HSE06 gives Au substituting for Mg in Mg2SnGeN4 (Pmn21) (1 in 8) (remark: doubtful) a calculated width of the largest electronic gap close to EF of 1.123 eV.